GGA-PBE run on CaAl₂SiO₆ (C2, #5) finished: formation energy per atom = -2.99 eV atom⁻¹; vs observed: CaAl2SiO6 (Ca-Al pyroxene, C2/c): formation enthalpy -3298.2 kJ/mol (298 K)